Calculated properties

DFT (PBEsol) run on Ba2In7Al (space group C222), Pb_{In} defect (site 1 of 5), 1 in 21 finished: density of states within about 0.4 eV of the Fermi level = 0.323 states/eV per atom
DFT (PBEsol) run on Ti2IrGe2 (space group P4/mnc) finished: elastic constant C33 = 219.8 GPa, elastic constant C44 = 115.0 GPa, Poisson's ratio (Hill average) = 0.275, longitudinal speed of sound in a polycrystal = 5.590 km/s, transverse speed of sound in a polycrystal = 3.116 km/s, elastic Debye temperature = 418.8 K
rVV10 run on CoPtSe4 (space group P2/m) finished: density of states within about 0.2 eV of the Fermi level = 0.379 states/eV per atom, shear modulus (Hill average) = 30.78 GPa, Young's modulus (Hill average) = 79.26 GPa, Poisson's ratio (Hill average) = 0.287
LAK run on Ba2AgSbO6 (space group I4/m) finished: energy of formation = -2.01 eV per atom
HLE16 run on RaAg2SiSe4(001) slab (space group I222), 4.2 Å film finished: ionization potential = 6.44 eV
DFT (PBEsol) run on LiScTi2O6 (space group Pmc21) finished: energy of formation = -3.17 eV per atom
HSE06 hybrid DFT run on LaFeCoB2 (space group I-4m2), neutral Va_{La} defect, 25-atom cell finished: density of states within about 0.4 eV of the Fermi level = 0.328 states/eV per atom
PET-OMat-S (machine-learned potential) run on V7Ru (space group I4/mmm), (100) surface, 10.5 Å film finished: surface energy = 2.61 J/m²
r2SCAN meta-GGA run on MgIrGe (space group P4/nmm), Cu_{Ir} defect, 1 in 8 finished: lattice constant a = 4.095 Å, lattice constant c = 6.122 Å, mean distance from the doped site to its 12 nearest neighbours = 2.729 Å, change in volume per atom = -0.175 %
HSE06 hybrid DFT run on Ti8PbO9 (space group R3m), middle pair finished: density of states within about 0.4 eV of the Fermi level = 0.188 states/eV per atom
r²SCAN+D3(BJ) run on Ca2CdI6 (space group C2/m) finished: lattice constant a = 15.96 Å, lattice constant b = 4.391 Å, lattice constant c = 10.36 Å
DFT (PBEsol) run on Co2AgCu (space group I4/mmm), Au_{Cu} defect, 1 in 9 finished: lattice constant a = 3.584 Å, lattice constant c = 7.774 Å, mean distance from the doped site to its 12 nearest neighbours = 2.663 Å, change in volume per atom = 1.462 %